Calculated properties

HfSnSe2Te2 in P3m1, at 6 GPa by mBEEF → DOS within ~0.4 eV of E_F 0.265 states/eV per atom
TaNb₃As₄Se₄ in C2, no. 5 by optB88-vdW → DOS within ~0.4 eV of E_F 0.617 states/eV per atom
K₂ZrTaN₆ in P4/mmm, no. 123, P4/mmm order with 67% unlike pairs by r2SCAN+SOC → DOS within ~0.4 eV of E_F 1.003 states/eV per atom, E − E(Fm-3m ordering) 11.39 meV/atom
BaIr2In9 in P6/mmm by TM → DOS within ~0.4 eV of E_F 0.247 states/eV per atom
HfZrN2 in C2/m, +0.5% biaxial strain in the (001) plane by r²SCAN → DOS within ~0.4 eV of E_F 0.305 states/eV per atom, E_strained − E_unstrained 0.824 meV/atom, average in-plane stress (tensile positive) 2.507 GPa
Pd₂AgCu₃ in P4/mmm, no. 123 by GGA-PBEsol → DOS within ~0.4 eV of E_F 0.345 states/eV per atom
Mn₃Pt₅ in P2/m, no. 10, -0.5% biaxial strain in the (001) plane by HISS → DOS within ~0.4 eV of E_F 0.328 states/eV per atom, maximum site-projected spin moment 4.392 Bohr magnetons
MoWPt4Si6 in Pm, -3% biaxial strain in the (001) plane by GGA-PBEsol → DOS within ~0.4 eV of E_F 0.217 states/eV per atom, E_strained − E_unstrained 35.64 meV/atom, average in-plane stress (tensile positive) -13.30 GPa